Calculated properties

gaseous IrOCl3, name: trichlorooxoiridium; r2SCAN-D4//ωB97X-D3(BJ) (remark: not checked against measurements; a ground state's spin is unsure); EA (adiabatic): 3.55 eV
gaseous Ga(vinyl), name: vinylgallium; r2SCAN-D4//ωB97X-D3(BJ) (remark: not checked against measurements; more diffuse functions might bind the anion more; the ion is at best metastable); EA (adiabatic): 0.28 eV; vertical photodetachment energy of the anion: 0.30 eV
gaseous Si(NH2)(OMe), name: amido(methoxo)silicon; PBE0-D3(BJ)//ωB97X-D3(BJ) (remark: not checked against measurements; more diffuse functions might bind the anion more; the ion is at best metastable); EA (adiabatic): -0.39 eV; vertical photodetachment energy of the anion: 0.39 eV
gaseous ZrCp(OH), name: (cyclopentadienyl)(hydroxo)zirconium; r2SCAN-D4//ωB97X-D3(BJ) (remark: not checked against measurements; a ground state's spin is unsure); EA (adiabatic): 0.40 eV; vertical photodetachment energy of the anion: 0.47 eV
gaseous GaHPh, name: hydrido(phenyl)gallium; ωB97M-V//ωB97X-D3(BJ) (remark: not checked against measurements); EA (adiabatic): 1.37 eV
gaseous SiFBr2I, name: dibromofluoroiodosilane; CCSD(T)//ωB97X-D3(BJ) (remark: not checked against measurements); EA (adiabatic): 1.25 eV; vertical photodetachment energy of the anion: 2.66 eV
gaseous FeCl2(CO)3, name: tricarbonyldichloroiron; ωB97M-V//ωB97X-D3(BJ) (remark: not checked against measurements; far from the other functionals; a ground state's spin is unsure); EA (adiabatic): 2.40 eV
gaseous NO2, name: nitrogen dioxide; PBE0-D3(BJ)//ωB97X-D3(BJ) (remark: this method's mean absolute error is over its lab check's limit); EA (adiabatic): 2.02 eV
gaseous Zn(allyl)Me, name: (allyl)(methyl)zinc; PBE0-D3(BJ)//ωB97X-D3(BJ) (remark: not checked against measurements; the ion is at best metastable); EA (adiabatic): -0.18 eV; vertical photodetachment energy of the anion: 0.44 eV
gaseous N2O, name: nitrous oxide; CCSD(T)//ωB97X-D3(BJ) (remark: the ion is at best metastable); EA (adiabatic): -0.14 eV
gaseous GaMe3(NH3), name: amminetrimethylgallium; PBE0-D3(BJ)//ωB97X-D3(BJ) (remark: not checked against measurements; the ion is at best metastable; a dipole-bound anion wouldn't show in this basis); adiabatic electron affinity (AEA) with the anion as a loose complex of fragments: -0.60 eV
gaseous Mo(tBu)Cl5, name: (tert-butyl)pentachloromolybdenum; ωB97M-V//ωB97X-D3(BJ) (remark: not checked against measurements; far from the other functionals; spin-contaminated; lacks the spin-orbit correction; the neutral has a lower form); adiabatic electron affinity EA_ad (anion undergoes rearrangement): 4.60 eV
gaseous PtMe2(OH), name: hydroxodimethylplatinum; ωB97M-V//ωB97X-D3(BJ) (remark: not checked against measurements); EA (adiabatic): 2.24 eV
gaseous CF3OCCF2; ωB97M-V//ωB97X-D3(BJ) (remark: not checked against measurements); EA (adiabatic): 2.84 eV
gaseous CH3NCCHC(O)CH3; ωB97M-V//ωB97X-D3(BJ) (remark: not checked against measurements); EA (adiabatic): 0.26 eV
gaseous SiF3(PMe3), name: trifluoro(trimethylphosphine)silicon; ωB97M-V//ωB97X-D3(BJ) (remark: not checked against measurements); adiabatic electron affinity (AEA) with the anion as a loose complex of fragments: 2.30 eV
gaseous SnH2Me2, name: dihydridodimethyltin; r2SCAN-D4//ωB97X-D3(BJ) (remark: not checked against measurements; the ion is at best metastable); EA (adiabatic): -0.52 eV; vertical photodetachment energy of the anion: 0.72 eV
gaseous B(GeH3)Cl, name: chloro(germyl)boron; ωB97M-V//ωB97X-D3(BJ) (remark: not checked against measurements; a ground state's spin is unsure); EA (adiabatic): 1.13 eV
gaseous AsH2(OH), name: hydroxyarsine; B2GP-PLYP-D3(BJ)//ωB97X-D3(BJ) (remark: not checked against measurements; more diffuse functions might bind the anion more; the ion is at best metastable); EA (adiabatic): -0.42 eV; vertical photodetachment energy of the anion: 0.16 eV
gaseous AlBr2(OMe2), name: dibromo(dimethyl ether)aluminium; ωB97M-V//ωB97X-D3(BJ) (remark: not checked against measurements); EA (adiabatic): 1.83 eV
gaseous Ta(NH2)4, name: tetraamidotantalum; ωB97M-V//ωB97X-D3(BJ) (remark: not checked against measurements; the ion is at best metastable); EA (adiabatic): -0.25 eV; vertical photodetachment energy of the anion: 0.58 eV
gaseous AlF2(NCMe), name: (acetonitrile)difluoroaluminium; ωB97M-V//ωB97X-D3(BJ) (remark: not checked against measurements); adiabatic electron affinity (AEA) with the anion as a loose complex of fragments: 1.89 eV
gaseous IrH(CO), name: carbonylhydridoiridium; CCSD(T)//ωB97X-D3(BJ) (remark: not checked against measurements; includes a large, rough spin-orbit shift); EA (adiabatic): 2.01 eV
gaseous C2F5CH2OH, name: 2,2,3,3,3-pentafluoro-1-propanol; B2GP-PLYP-D3(BJ)//ωB97X-D3(BJ) (remark: not checked against measurements); adiabatic electron affinity (AEA) with the anion as a loose complex of fragments: 0.33 eV; VDE (anion optimizes to a loose complex of fragments): 4.78 eV